Simulation summary

* As2Te5 (space group C2/m): HSE06+D3(BJ) V/N 28.5 Å^3/atom